* monoclinic MoFeLaSrO6 (P2_1): r²SCAN+U compression modulus 145 GPa
* triclinic PbCd5O8H6F4 (P1): r²SCAN+rVV10 compression modulus 99 GPa
* 2H-WSeS (P63mc): r²SCAN+rVV10 compression modulus 57 GPa
* orthorhombic PtLaSr (Pmmn): r²SCAN+rVV10 compression modulus 26 GPa